MnTeMoO6, N_O (3-fold site) in a sheet, 1/24 substitution / HSE06 (remark: not the ground state; doubtful) / EA: 5.51 eV